Relaxed structures from a DFT study of an O vacancy near the interface of amorphous HfO2 on monolayer WS2

They can include metastable forms and reference structures, such as a clean host or a free molecule. Learned potentials proposed many of the starting structures, and made any amorphous part.

A reaction's end (H10Hf46O95S32W16), relaxed in r2SCAN+rVV10:
199
Lattice="12.6808 0 0 0 10.9819 0 0 0 19.6542" pbc="T T T"
S 1.508 1.306 1.523
S 4.651 1.312 1.544
S 7.805 1.306 1.482
S 11.023 1.31 1.497
S 6.222 4.05 1.522
S 9.42 4.035 1.49
S 12.614 4.042 1.504
S 1.514 6.791 1.518
S 7.808 6.794 1.494
S 11.015 6.779 1.468
S 9.425 9.549 1.492
S 12.62 9.543 1.479
S 3.096 9.551 1.531
S 6.233 9.551 1.543
S 3.083 4.048 1.563
S 4.638 6.813 1.569
W 9.411 0.399 3.031
W 9.413 5.88 3.034
W 11.025 8.617 3.025
W 3.075 0.391 3.105
W 6.248 0.399 3.098
W 12.595 0.378 3.066
W 1.493 3.129 3.105
W 4.666 3.133 3.119
W 7.829 3.133 3.056
W 11.012 3.142 3.061
W 3.075 5.88 3.119
W 6.247 5.881 3.086
W 12.595 5.877 3.06
W 1.501 8.623 3.072
W 4.663 8.635 3.118
W 7.832 8.622 3.062
S 7.855 1.311 4.621
S 10.977 1.3 4.612
S 9.417 4.058 4.614
S 12.577 4.063 4.638
S 7.851 6.797 4.623
S 10.988 6.792 4.587
S 9.439 9.53 4.575
S 12.588 9.522 4.608
S 1.464 1.287 4.651
S 4.664 1.299 4.68
S 3.078 4.048 4.687
S 6.271 4.053 4.654
S 1.477 6.8 4.654
S 4.677 6.793 4.673
S 3.064 9.536 4.667
S 6.273 9.545 4.666
H 8.828 10.173 6.692
H 6.59 1.718 6.929
H 11.184 7.415 7.014
H 9.062 3.428 7.172
O 2.47 2.046 7.288
O 12.022 2.589 7.348
O 11.876 10.669 7.278
H 6.227 5.48 7.376
O 12.066 7.517 7.392
O 9.122 10.788 7.369
Hf 10.691 1.2 7.542
O 6.659 6.34 7.518
O 1.551 4.775 7.62
O 3.599 6.635 7.637
O 4.241 9.884 7.838
O 5.277 3.894 7.852
O 8.988 2.877 7.972
O 1.83 9.752 7.958
Hf 3.553 4.737 8.303
O 10.982 5.016 8.335
Hf 2.911 0.481 8.378
Hf 0.993 2.888 8.365
Hf 12.56 9.28 8.432
O 7.511 8.979 8.48
H 4.934 1.058 8.563
Hf 6.694 2.689 8.58
Hf 0.071 5.84 8.583
Hf 3.207 8.228 8.636
Hf 5.92 10.184 8.859
O 1.264 7.519 9.077
O 7.368 0.682 9.244
O 0.968 1.117 9.304
Hf 7.167 7.016 9.252
O 10.406 0.738 9.441
O 9.098 6.485 9.412
O 10.646 8.879 9.429
Hf 9.032 10.078 9.409
O 7.463 4.498 9.522
O 2.906 3.229 9.616
Hf 9.588 4.443 9.611
O 5.251 8.115 9.553
O 0.53 4.281 9.92
O 3.648 5.584 10.177
O 3.072 0.205 10.367
O 0.396 9.715 10.37
O 5.903 2.577 10.475
O 12.136 6.578 10.456
O 11.067 3.219 10.604
O 3.014 8.32 10.768
O 5.686 10.578 10.776
O 8.379 8.561 10.86
O 8.486 2.686 10.964
Hf 10.159 7.386 10.965
O 6.439 6.24 11.084
Hf 1.085 0.549 11.224
Hf 0.835 7.952 11.199
Hf 10.226 1.597 11.319
Hf 4.569 7.003 11.313
O 8.789 10.964 11.305
Hf 6.994 1.096 11.394
O 10.205 5.375 11.399
Hf 2.891 4.026 11.467
Hf 6.784 4.172 11.534
Hf 12.143 4.704 11.661
Hf 3.959 10.21 11.895
O 1.459 5.469 11.978
O 1.724 2.332 12.111
O 11.591 8.295 12.149
O 11.962 0.785 12.208
O 4.834 4.273 12.293
O 5.182 8.629 12.501
O 1.991 10.267 12.517
Hf 8.194 9.332 12.768
O 6.809 2.465 13.024
O 8.134 4.711 13.025
O 9.227 7.428 12.999
O 4.473 0.676 13.054
O 3.71 6.575 13.14
O 1.471 7.915 13.057
O 7.052 10.902 13.168
O 9.742 1.736 13.299
O 12.252 3.612 13.39
O 9.89 9.869 13.527
O 2.734 4.06 13.701
O 12.143 6.185 13.662
Hf 1.744 6.105 14.009
Hf 11.002 7.973 14.08
Hf 11.113 0.399 14.153
Hf 1.278 2.629 14.165
O 5.974 5.992 14.198
Hf 8.478 3.058 14.281
Hf 8.006 6.319 14.392
Hf 4.975 7.779 14.354
O 7.136 8.351 14.404
Hf 1.548 9.482 14.413
Hf 5.849 0.924 14.453
Hf 4.599 4.502 14.451
O 12.191 9.624 14.572
O 1.667 0.577 14.69
O 3.51 9.137 14.848
O 4.739 2.539 15.141
O 9.945 6.202 15.14
Hf 11.514 4.814 15.186
O 0.895 4.602 15.344
O 12.391 1.796 15.365
O 1.32 7.566 15.4
O 7.47 1.827 15.536
O 10.131 3.306 15.469
O 7.757 4.564 15.509
O 3.405 5.882 15.479
O 5.661 10.337 15.677
O 10.122 0.581 15.827
O 9.863 8.748 15.887
O 2.217 2.633 16.129
O 11.93 6.599 16.413
O 5.203 7.836 16.381
O 7.807 6.959 16.477
O 5.243 4.539 16.605
Hf 7.041 8.925 16.603
Hf 1.233 0.76 16.738
O 1.594 9.708 16.665
Hf 3.856 9.552 16.864
Hf 11.168 2.13 17.054
Hf 4.189 2.505 17.107
Hf 10.109 7.147 17.117
O 11.775 4.131 17.174
O 8.028 10.567 17.166
O 3.298 0.571 17.314
Hf 1.177 4.025 17.314
Hf 7.159 5.104 17.333
Hf 0.771 7.769 17.265
O 12.017 0.16 17.42
Hf 10.202 10.219 17.372
Hf 7.7 1.594 17.508
Hf 3.762 6.033 17.456
O 3.025 7.953 17.818
O 5.758 1.619 17.928
O 1.575 5.968 17.859
O 0.494 2.253 18.031
O 11.535 8.499 17.951
O 7.8 3.474 18.142
O 3.204 4.048 18.06
O 9.697 1.308 18.213
O 9.122 5.696 18.243
O 5.607 9.478 18.158
O 8.868 8.541 18.252
O 5.636 6.124 18.516
H 5.801 10.343 18.55
H 9.496 4.911 18.66
H 5.797 6.914 19.047
H 8.747 8.379 19.193

A reaction's end (H10Hf46O95S32W16), relaxed in r2SCAN+rVV10 under constraints:
199
Lattice="12.6808 0 0 0 10.9819 0 0 0 19.6542" pbc="T T T"
S 7.716 1.379 1.286
S 10.944 6.843 1.449
S 1.429 1.377 1.505
S 4.585 1.375 1.525
S 10.928 1.354 1.537
S 3.004 4.115 1.541
S 6.177 4.117 1.509
S 9.351 4.099 1.494
S 12.526 4.099 1.507
S 1.436 6.85 1.504
S 4.572 6.889 1.538
S 7.753 6.887 1.467
S 3.025 9.616 1.505
S 6.17 9.648 1.522
S 12.568 9.606 1.466
S 9.378 9.661 1.492
W 9.17 0.571 3.027
W 7.763 3.082 3.031
W 9.335 5.975 3.025
W 7.768 8.71 3.034
W 10.999 8.669 3.013
W 2.983 0.449 3.082
W 12.557 0.416 3.062
W 6.281 0.536 3.056
W 1.42 3.196 3.097
W 4.595 3.21 3.082
W 10.935 3.205 3.076
W 3.012 5.946 3.094
W 12.515 5.941 3.055
W 6.196 5.981 3.058
W 1.442 8.684 3.057
W 4.585 8.71 3.087
S 9.376 9.641 4.531
S 10.881 1.336 4.621
S 1.402 1.357 4.65
S 4.604 1.363 4.616
S 6.219 4.122 4.605
S 9.319 4.125 4.606
S 12.505 4.128 4.638
S 1.418 6.858 4.636
S 4.616 6.87 4.642
S 7.782 6.9 4.601
S 10.912 6.863 4.589
S 3.008 9.601 4.645
S 6.208 9.646 4.628
S 12.543 9.573 4.601
S 3.024 4.117 4.665
S 7.76 1.417 4.765
H 8.866 10.131 6.651
H 11.389 7.347 6.773
H 6.411 1.696 6.916
H 5.667 1.774 7.073
H 9.014 3.445 7.136
H 6.263 5.503 7.153
O 11.898 10.634 7.33
Hf 10.694 1.159 7.427
O 2.543 2.012 7.387
O 12.03 2.548 7.435
O 12.129 7.458 7.394
O 9.105 10.707 7.392
O 6.718 6.262 7.531
O 1.589 4.731 7.673
O 3.649 6.579 7.688
O 1.832 9.624 7.883
O 8.935 2.923 7.959
O 5.313 3.778 7.951
O 4.308 10.026 7.984
Hf 3.585 4.679 8.349
O 11.011 4.961 8.338
Hf 2.739 0.364 8.381
Hf 1.01 2.872 8.413
Hf 12.554 9.204 8.434
O 7.613 8.825 8.504
Hf 0.088 5.797 8.593
Hf 3.215 8.173 8.644
Hf 6.816 2.775 8.743
Hf 6.013 9.914 8.941
O 7.089 0.694 9.075
O 1.319 7.443 9.111
O 0.954 1.049 9.311
Hf 7.218 6.85 9.286
O 10.34 0.732 9.374
O 9.17 6.455 9.429
Hf 9.109 9.996 9.386
O 5.302 8 9.537
O 10.701 8.842 9.462
Hf 9.642 4.425 9.621
O 7.477 4.564 9.607
O 2.898 3.225 9.678
O 0.502 4.221 9.946
O 3.705 5.542 10.215
O 3.136 0.205 10.343
O 0.476 9.66 10.358
O 5.874 2.601 10.499
O 12.148 6.541 10.455
O 11.03 3.188 10.642
O 8.402 2.612 10.831
O 3.073 8.306 10.752
O 5.761 10.435 10.813
O 8.434 8.518 10.891
Hf 10.188 7.348 11.023
O 6.473 6.229 11.179
Hf 0.86 7.893 11.217
O 8.678 10.952 11.215
Hf 1.088 0.527 11.255
Hf 10.175 1.543 11.271
O 10.225 5.344 11.435
Hf 4.593 6.976 11.358
Hf 6.897 1.059 11.459
Hf 2.922 4.013 11.526
Hf 6.803 4.168 11.647
Hf 12.156 4.669 11.697
Hf 3.989 10.211 11.911
O 1.474 5.461 11.983
O 11.941 0.747 12.135
O 1.748 2.299 12.136
O 11.639 8.264 12.156
O 4.86 4.233 12.35
O 5.17 8.613 12.538
O 2.044 10.288 12.534
Hf 8.197 9.301 12.787
O 4.703 0.73 12.9
O 6.859 2.464 13.046
O 9.265 7.406 13.036
O 8.192 4.677 13.061
O 3.721 6.533 13.149
O 1.524 7.916 13.061
O 9.729 1.728 13.248
O 7.147 10.913 13.248
O 12.284 3.588 13.409
O 9.915 9.86 13.471
O 2.744 4.054 13.731
O 12.168 6.17 13.676
Hf 1.755 6.1 14.036
Hf 11.113 0.407 14.131
Hf 11.028 7.969 14.111
Hf 1.304 2.612 14.203
O 5.997 5.959 14.201
Hf 8.503 3.023 14.354
Hf 8.03 6.305 14.43
Hf 4.981 7.741 14.393
O 7.143 8.321 14.413
Hf 1.569 9.476 14.438
Hf 5.906 0.915 14.527
Hf 4.611 4.489 14.508
O 12.212 9.646 14.534
O 1.72 0.571 14.703
O 3.531 9.129 14.859
O 4.725 2.494 15.144
Hf 11.536 4.806 15.215
O 9.969 6.178 15.167
O 12.41 1.767 15.356
O 0.916 4.601 15.372
O 1.301 7.566 15.405
O 10.173 3.276 15.463
O 7.77 4.55 15.531
O 3.43 5.912 15.492
O 7.476 1.811 15.608
O 5.655 10.318 15.698
O 10.139 0.558 15.796
O 9.914 8.718 15.865
O 2.216 2.627 16.153
O 11.948 6.577 16.445
O 5.213 7.814 16.398
O 7.83 6.943 16.491
O 5.25 4.517 16.595
Hf 7.05 8.898 16.656
O 1.602 9.695 16.663
Hf 1.244 0.746 16.756
Hf 3.87 9.549 16.891
Hf 11.184 2.106 17.062
Hf 4.186 2.495 17.132
Hf 10.131 7.136 17.149
O 8.044 10.553 17.112
O 11.784 4.111 17.183
O 3.3 0.556 17.327
Hf 0.782 7.762 17.295
O 12.032 0.138 17.396
Hf 1.182 4.017 17.351
Hf 7.186 5.084 17.369
Hf 10.214 10.21 17.367
Hf 3.773 6.032 17.491
Hf 7.688 1.547 17.64
O 3.023 7.947 17.817
O 5.734 1.623 17.946
O 1.589 5.963 17.867
O 0.492 2.231 18.031
O 11.548 8.496 17.951
O 7.85 3.446 18.119
O 3.21 4.048 18.062
O 9.727 1.254 18.194
O 9.127 5.684 18.249
O 8.88 8.549 18.239
O 5.619 9.424 18.172
O 5.648 6.068 18.514
H 5.811 10.177 18.749
H 9.49 4.971 18.792
H 8.796 8.502 19.203
H 5.787 6.671 19.257

A reaction's end (H10Hf46O95S32W16), relaxed in r2SCAN+rVV10:
199
Lattice="12.6808 0 0 0 10.9819 0 0 0 19.6542" pbc="T T T"
S 11.163 6.883 1.446
S 0.092 9.666 1.427
S 6.391 9.73 1.384
S 1.659 1.425 1.499
S 4.807 1.432 1.543
S 7.93 1.427 1.479
S 11.157 1.425 1.474
S 0.074 4.148 1.486
S 3.242 4.172 1.548
S 6.372 4.198 1.517
S 9.563 4.158 1.472
S 1.657 6.894 1.503
S 7.954 6.947 1.507
S 3.263 9.65 1.531
S 9.541 9.641 1.475
S 4.781 6.983 1.597
W 0.055 0.49 3.034
W 9.556 0.505 3.002
W 7.973 3.286 3.046
W 11.142 3.253 3.048
W 0.057 5.986 3.041
W 9.58 5.991 3.026
W 1.611 8.723 3.048
W 11.205 8.725 2.992
W 6.388 0.421 3.089
W 3.213 0.505 3.082
W 1.647 3.248 3.085
W 4.825 3.275 3.108
W 3.19 5.987 3.113
W 6.395 6.016 3.092
W 7.833 8.826 3.063
W 4.956 8.855 3.111
S 9.573 9.626 4.533
S 1.606 1.399 4.615
S 4.799 1.413 4.644
S 8.013 1.426 4.583
S 11.111 1.398 4.592
S 0.037 4.169 4.622
S 9.563 4.177 4.617
S 1.608 6.914 4.637
S 8.004 6.949 4.614
S 11.139 6.914 4.559
S 0.053 9.644 4.595
S 3.221 9.639 4.627
S 3.227 4.163 4.688
S 6.418 4.19 4.654
S 4.813 6.956 4.653
S 6.432 9.711 4.834
H 8.732 10.175 6.648
H 6.231 1.961 6.73
H 6.862 1.551 6.832
H 11.37 7.292 6.76
H 5.968 6.503 6.958
H 9.009 3.445 7.16
O 11.825 10.586 7.334
O 2.44 1.933 7.381
O 11.987 2.524 7.436
O 12.083 7.405 7.41
O 9.022 10.739 7.378
Hf 10.656 1.135 7.459
O 1.57 4.693 7.691
O 6.507 6.138 7.67
O 3.619 6.549 7.66
O 5.198 3.528 7.928
O 1.748 9.552 7.874
O 8.911 2.904 7.967
O 4.211 9.978 7.991
Hf 3.579 4.63 8.318
Hf 2.629 0.295 8.382
Hf 0.97 2.836 8.425
O 10.971 4.918 8.36
Hf 12.479 9.154 8.44
O 7.537 8.812 8.483
Hf 0.052 5.75 8.608
Hf 3.158 8.12 8.644
Hf 6.773 2.769 8.762
Hf 5.938 9.918 8.904
O 7.021 0.683 9.07
O 1.272 7.387 9.128
O 0.861 1.013 9.325
Hf 7.164 6.861 9.339
O 10.289 0.695 9.383
O 9.113 6.418 9.416
Hf 9.031 9.972 9.373
O 5.24 7.993 9.547
O 10.616 8.812 9.458
Hf 9.588 4.392 9.632
O 7.419 4.543 9.633
O 2.852 3.191 9.658
O 0.465 4.185 9.973
O 3.66 5.509 10.186
O 3.045 0.162 10.341
O 0.405 9.614 10.359
O 5.816 2.579 10.521
O 12.08 6.51 10.453
O 10.974 3.151 10.657
O 8.348 2.572 10.839
O 3.004 8.267 10.763
O 5.679 10.424 10.786
O 8.336 8.463 10.868
Hf 10.122 7.315 11.018
O 6.406 6.207 11.206
Hf 0.8 7.85 11.224
O 8.612 10.906 11.203
Hf 1.014 0.486 11.267
Hf 10.112 1.507 11.283
O 10.162 5.314 11.44
Hf 4.519 6.936 11.362
Hf 6.829 1.03 11.452
Hf 2.837 3.982 11.502
Hf 6.722 4.139 11.657
Hf 12.092 4.64 11.71
Hf 3.917 10.166 11.893
O 1.409 5.448 11.981
O 1.674 2.264 12.129
O 11.87 0.703 12.154
O 11.564 8.226 12.156
O 4.772 4.215 12.34
O 5.115 8.584 12.528
O 1.976 10.243 12.538
Hf 8.114 9.256 12.778
O 4.62 0.684 12.897
O 6.78 2.432 13.047
O 9.188 7.368 13.025
O 8.13 4.639 13.061
O 1.444 7.879 13.074
O 3.648 6.514 13.156
O 7.071 10.874 13.234
O 9.655 1.683 13.254
O 12.214 3.55 13.413
O 9.83 9.818 13.473
O 2.663 4.018 13.72
O 12.095 6.127 13.679
Hf 1.681 6.061 14.044
Hf 11.033 0.36 14.147
Hf 10.949 7.93 14.107
Hf 1.231 2.573 14.205
O 5.922 5.917 14.197
Hf 8.433 2.992 14.342
Hf 7.954 6.262 14.431
Hf 4.917 7.713 14.385
O 7.076 8.279 14.409
Hf 1.497 9.436 14.444
Hf 5.819 0.866 14.514
Hf 4.531 4.448 14.503
O 12.134 9.602 14.537
O 1.643 0.531 14.705
O 3.456 9.084 14.865
O 4.647 2.449 15.136
Hf 11.463 4.762 15.223
O 9.897 6.14 15.162
O 12.334 1.725 15.362
O 0.84 4.556 15.378
O 1.225 7.524 15.415
O 10.097 3.234 15.467
O 7.695 4.506 15.531
O 3.344 5.851 15.494
O 7.402 1.764 15.58
O 5.584 10.27 15.694
O 10.06 0.518 15.814
O 9.842 8.678 15.871
O 2.141 2.583 16.154
O 5.137 7.757 16.387
O 11.875 6.525 16.458
O 7.752 6.892 16.489
O 5.178 4.468 16.585
Hf 6.976 8.844 16.663
O 1.529 9.653 16.669
Hf 1.172 0.703 16.76
Hf 3.8 9.502 16.898
Hf 11.108 2.057 17.073
Hf 4.117 2.451 17.127
Hf 10.056 7.093 17.145
O 7.975 10.501 17.109
O 11.708 4.06 17.191
O 3.233 0.514 17.325
Hf 0.71 7.717 17.303
O 11.957 0.093 17.402
Hf 1.108 3.971 17.359
Hf 7.111 5.032 17.375
Hf 10.14 10.162 17.39
Hf 3.698 5.983 17.488
Hf 7.622 1.5 17.58
O 2.949 7.899 17.815
O 5.682 1.594 17.933
O 1.514 5.916 17.875
O 0.42 2.183 18.039
O 11.47 8.452 17.956
O 7.792 3.393 18.112
O 3.135 3.997 18.061
O 9.646 1.202 18.211
O 9.055 5.643 18.247
O 8.793 8.499 18.243
O 5.545 9.342 18.161
O 5.561 5.995 18.523
H 9.428 4.924 18.776
H 5.76 9.986 18.853
H 8.656 8.351 19.19
H 5.646 6.532 19.329

A reaction's end (H10Hf46O95S32W16), relaxed in r2SCAN+rVV10:
199
Lattice="12.6808 0 0 0 10.9819 0 0 0 19.6542" pbc="T T T"
S 1.536 1.366 1.523
S 4.678 1.374 1.547
S 7.829 1.366 1.487
S 11.048 1.369 1.497
S 6.25 4.108 1.53
S 9.446 4.091 1.497
S 12.639 4.098 1.507
S 1.541 6.847 1.52
S 7.833 6.85 1.498
S 11.039 6.833 1.468
S 3.124 9.611 1.531
S 6.259 9.614 1.546
S 9.45 9.609 1.484
S 12.648 9.601 1.475
S 3.111 4.109 1.568
S 4.667 6.874 1.574
W 9.438 0.455 3.03
W 9.439 5.937 3.038
W 11.05 8.675 3.019
W 12.62 0.436 3.063
W 3.101 0.451 3.106
W 6.274 0.459 3.103
W 1.519 3.188 3.107
W 4.692 3.192 3.125
W 7.856 3.191 3.063
W 11.037 3.197 3.066
W 3.102 5.941 3.123
W 6.272 5.941 3.094
W 12.621 5.935 3.061
W 1.528 8.681 3.071
W 4.69 8.696 3.12
W 7.86 8.682 3.06
S 1.489 1.344 4.649
S 7.884 1.367 4.626
S 11.003 1.352 4.614
S 9.445 4.117 4.62
S 12.603 4.12 4.642
S 7.878 6.859 4.626
S 11.014 6.853 4.584
S 9.469 9.587 4.572
S 12.613 9.578 4.604
S 4.688 1.357 4.684
S 3.103 4.107 4.692
S 6.297 4.111 4.661
S 1.502 6.86 4.656
S 4.702 6.856 4.679
S 3.088 9.597 4.667
S 6.301 9.604 4.668
H 8.736 10.191 6.714
H 6.588 1.658 6.949
H 11.185 7.383 7.023
H 9.061 3.4 7.185
O 2.472 2.011 7.303
O 11.872 10.638 7.288
O 12.02 2.559 7.362
H 6.232 5.447 7.38
O 12.066 7.483 7.404
O 9.12 10.763 7.383
O 6.664 6.304 7.526
Hf 10.688 1.171 7.554
O 1.549 4.74 7.633
O 3.6 6.597 7.646
O 5.275 3.852 7.861
O 4.237 9.846 7.851
O 8.986 2.844 7.98
O 1.826 9.714 7.967
Hf 3.552 4.7 8.311
O 10.979 4.982 8.348
Hf 2.907 0.443 8.391
Hf 0.993 2.853 8.378
Hf 12.557 9.247 8.441
O 7.508 8.947 8.487
H 4.928 1.02 8.58
Hf 6.69 2.649 8.592
Hf 0.069 5.804 8.596
Hf 3.204 8.19 8.646
Hf 5.914 10.148 8.874
O 1.262 7.483 9.09
O 7.364 0.644 9.261
O 0.964 1.081 9.315
Hf 7.165 6.982 9.262
O 9.094 6.449 9.423
O 10.642 8.844 9.44
Hf 9.029 10.043 9.42
O 10.404 0.703 9.451
O 7.461 4.458 9.534
O 2.904 3.192 9.627
Hf 9.585 4.408 9.623
O 5.249 8.079 9.564
O 0.527 4.244 9.932
O 3.644 5.548 10.185
O 3.067 0.166 10.38
O 0.39 9.68 10.379
O 5.9 2.539 10.486
O 12.134 6.542 10.469
O 11.063 3.182 10.616
O 3.012 8.284 10.779
O 5.681 10.541 10.791
O 8.373 8.524 10.869
O 8.482 2.647 10.978
Hf 10.156 7.351 10.975
O 6.436 6.202 11.092
Hf 1.08 0.512 11.235
Hf 0.832 7.919 11.21
Hf 10.223 1.559 11.332
Hf 4.566 6.964 11.323
O 8.788 10.926 11.318
Hf 6.992 1.058 11.407
O 10.201 5.339 11.41
Hf 2.887 3.988 11.478
Hf 6.78 4.134 11.545
Hf 12.139 4.668 11.674
Hf 3.953 10.169 11.908
O 1.455 5.427 11.992
O 1.72 2.294 12.122
O 11.958 0.746 12.222
O 11.586 8.259 12.16
O 4.83 4.234 12.303
O 5.179 8.589 12.513
O 1.983 10.225 12.526
Hf 8.188 9.292 12.779
O 6.802 2.426 13.037
O 8.131 4.671 13.036
O 9.222 7.389 13.01
O 4.465 0.633 13.072
O 3.704 6.536 13.149
O 1.466 7.874 13.068
O 7.047 10.863 13.18
O 9.737 1.695 13.311
O 12.247 3.572 13.402
O 9.884 9.829 13.541
O 2.731 4.019 13.713
O 12.137 6.145 13.673
Hf 1.739 6.065 14.02
Hf 10.996 7.935 14.091
Hf 11.107 0.359 14.167
Hf 1.273 2.588 14.176
O 5.97 5.951 14.207
Hf 8.473 3.018 14.293
Hf 8.001 6.279 14.403
Hf 4.969 7.736 14.364
O 7.131 8.311 14.415
Hf 1.543 9.441 14.425
Hf 5.844 0.883 14.466
Hf 4.596 4.46 14.462
O 12.185 9.584 14.584
O 1.661 0.536 14.701
O 3.506 9.097 14.858
O 4.734 2.498 15.153
Hf 11.509 4.774 15.198
O 9.94 6.163 15.152
O 12.385 1.756 15.377
O 0.89 4.561 15.355
O 1.314 7.525 15.412
O 7.465 1.786 15.548
O 10.126 3.267 15.481
O 7.751 4.524 15.521
O 3.401 5.842 15.488
O 5.655 10.297 15.693
O 10.117 0.54 15.841
O 9.857 8.709 15.901
O 2.211 2.592 16.14
O 11.926 6.556 16.428
O 5.197 7.794 16.39
O 7.801 6.919 16.489
O 5.237 4.499 16.615
Hf 7.037 8.884 16.614
Hf 1.228 0.719 16.749
O 1.59 9.667 16.676
Hf 3.852 9.511 16.875
Hf 11.162 2.089 17.067
Hf 4.184 2.463 17.118
Hf 10.106 7.108 17.129
O 11.77 4.09 17.186
O 8.023 10.524 17.182
O 3.294 0.53 17.327
Hf 1.172 3.984 17.326
Hf 7.153 5.064 17.345
Hf 0.768 7.728 17.277
O 12.013 0.12 17.432
Hf 10.198 10.179 17.39
Hf 7.696 1.553 17.52
Hf 3.757 5.991 17.465
O 3.02 7.912 17.828
O 5.754 1.581 17.939
O 1.571 5.927 17.872
O 0.489 2.212 18.043
O 11.533 8.461 17.963
O 3.198 4.005 18.07
O 9.693 1.265 18.227
O 7.799 3.434 18.151
O 5.604 9.425 18.172
O 9.114 5.66 18.255
O 8.868 8.5 18.269
O 5.627 6.08 18.529
H 5.802 10.282 18.578
H 9.489 4.874 18.672
H 5.784 6.87 19.061
H 8.735 8.312 19.204

A reaction's end (H10Hf46O95S32W16), relaxed in r2SCAN+rVV10:
199
Lattice="12.6808 0 0 0 10.9819 0 0 0 19.6542" pbc="T T T"
S 7.825 1.351 1.272
S 11.063 6.809 1.438
S 1.557 1.346 1.489
S 4.705 1.34 1.53
S 11.052 1.326 1.501
S 3.132 4.089 1.547
S 6.284 4.091 1.504
S 9.466 4.07 1.474
S 12.655 4.072 1.491
S 1.562 6.817 1.507
S 7.86 6.853 1.469
S 0.011 9.566 1.451
S 3.147 9.579 1.511
S 6.283 9.614 1.526
S 9.492 9.61 1.468
S 4.691 6.859 1.563
W 12.673 0.387 3.036
W 9.303 0.526 2.993
W 7.882 3.061 3.014
W 11.054 3.173 3.05
W 9.453 5.939 3.013
W 12.633 5.909 3.046
W 11.116 8.64 2.998
W 7.886 8.677 3.034
W 3.097 0.414 3.081
W 6.413 0.506 3.053
W 1.54 3.162 3.087
W 4.716 3.175 3.087
W 3.128 5.912 3.109
W 6.317 5.941 3.069
W 1.558 8.651 3.058
W 4.703 8.681 3.101
S 9.502 9.612 4.521
S 1.508 1.323 4.635
S 4.727 1.324 4.615
S 10.997 1.309 4.591
S 6.343 4.079 4.609
S 9.446 4.087 4.588
S 12.619 4.09 4.622
S 1.524 6.827 4.64
S 11.028 6.832 4.572
S 7.908 6.864 4.606
S 6.332 9.619 4.635
S 12.654 9.552 4.59
S 7.934 1.383 4.728
S 3.136 4.077 4.671
S 4.739 6.837 4.654
S 3.117 9.572 4.651
H 8.821 10.132 6.646
H 6.033 1.929 6.838
H 11.374 7.336 6.769
H 6.688 1.543 6.854
H 5.916 6.534 7.017
H 8.978 3.461 7.139
O 11.846 10.632 7.326
Hf 10.65 1.169 7.41
O 2.46 1.987 7.381
O 11.987 2.554 7.438
O 12.102 7.458 7.401
O 9.05 10.718 7.382
O 1.585 4.737 7.689
O 6.521 6.188 7.683
O 3.64 6.597 7.681
O 1.78 9.614 7.88
O 8.904 2.948 7.968
O 5.211 3.591 7.957
O 4.251 10.035 7.99
Hf 3.587 4.673 8.346
O 10.989 4.971 8.345
Hf 2.664 0.356 8.391
Hf 0.972 2.879 8.415
Hf 12.503 9.207 8.434
O 7.544 8.854 8.493
Hf 0.071 5.801 8.604
Hf 3.179 8.176 8.653
Hf 6.787 2.808 8.777
Hf 5.958 9.962 8.944
O 7.052 0.72 9.09
O 1.292 7.44 9.121
O 0.895 1.061 9.327
O 10.286 0.745 9.361
O 9.135 6.463 9.413
Hf 7.186 6.902 9.352
Hf 9.056 10.009 9.375
O 10.646 8.853 9.46
Hf 9.613 4.435 9.618
O 7.443 4.584 9.644
O 5.258 8.039 9.565
O 2.858 3.234 9.672
O 0.468 4.23 9.957
O 3.694 5.542 10.211
O 3.083 0.206 10.352
O 0.431 9.665 10.355
O 5.84 2.618 10.539
O 12.111 6.554 10.456
O 10.993 3.195 10.648
O 8.368 2.611 10.847
O 3.023 8.307 10.767
O 5.712 10.469 10.822
O 8.36 8.5 10.872
Hf 10.15 7.355 11.018
O 6.43 6.251 11.22
Hf 0.823 7.903 11.222
O 8.642 10.942 11.214
Hf 1.045 0.531 11.266
Hf 10.139 1.546 11.268
O 10.188 5.356 11.431
Hf 4.543 6.986 11.372
Hf 6.87 1.076 11.472
Hf 2.883 4.014 11.523
Hf 6.76 4.183 11.67
Hf 12.12 4.679 11.704
Hf 3.947 10.221 11.921
O 1.443 5.469 11.984
O 11.898 0.749 12.141
O 1.712 2.301 12.14
O 11.591 8.273 12.154
O 4.814 4.249 12.364
O 5.135 8.628 12.543
O 1.997 10.282 12.539
Hf 8.146 9.301 12.781
O 4.644 0.729 12.933
O 9.219 7.411 13.027
O 6.816 2.472 13.066
O 8.163 4.68 13.073
O 1.473 7.917 13.071
O 9.686 1.728 13.247
O 3.681 6.553 13.166
O 7.106 10.917 13.252
O 12.249 3.593 13.41
O 9.864 9.86 13.473
O 2.702 4.058 13.734
O 12.127 6.172 13.675
Hf 1.715 6.102 14.043
Hf 11.066 0.407 14.134
Hf 10.982 7.975 14.107
Hf 1.266 2.614 14.207
O 5.956 5.962 14.216
Hf 8.466 3.023 14.363
Hf 7.991 6.307 14.434
Hf 4.952 7.755 14.398
O 7.107 8.325 14.415
Hf 1.527 9.476 14.445
Hf 5.867 0.916 14.539
Hf 4.568 4.49 14.519
O 12.168 9.648 14.533
O 1.683 0.571 14.709
O 3.49 9.129 14.867
O 4.688 2.496 15.156
Hf 11.498 4.81 15.219
O 9.931 6.186 15.165
O 12.371 1.767 15.356
O 0.875 4.601 15.377
O 1.262 7.566 15.414
O 10.139 3.279 15.466
O 7.734 4.553 15.538
O 3.381 5.899 15.505
O 7.441 1.812 15.62
O 5.619 10.314 15.706
O 10.098 0.56 15.802
O 9.877 8.723 15.868
O 2.178 2.629 16.158
O 5.173 7.817 16.406
O 11.91 6.574 16.454
O 7.791 6.946 16.494
O 5.212 4.516 16.605
Hf 7.01 8.901 16.67
O 1.564 9.695 16.671
Hf 1.208 0.747 16.759
Hf 3.829 9.546 16.899
Hf 11.149 2.106 17.064
Hf 4.149 2.496 17.142
Hf 10.092 7.14 17.149
O 8.007 10.556 17.123
O 11.744 4.11 17.189
O 3.264 0.556 17.333
Hf 0.742 7.761 17.302
O 11.995 0.137 17.395
Hf 1.141 4.017 17.357
Hf 7.15 5.085 17.374
Hf 10.177 10.212 17.373
Hf 3.732 6.028 17.497
Hf 7.657 1.55 17.651
O 2.984 7.945 17.826
O 1.547 5.962 17.876
O 5.701 1.627 17.956
O 0.454 2.229 18.035
O 11.507 8.498 17.955
O 7.82 3.45 18.126
O 3.169 4.047 18.072
O 9.697 1.256 18.199
O 9.097 5.683 18.247
O 8.835 8.547 18.241
O 5.577 9.428 18.184
O 5.612 6.068 18.514
H 9.466 4.963 18.776
H 5.769 10.187 18.752
H 8.758 8.486 19.204
H 5.737 6.668 19.262
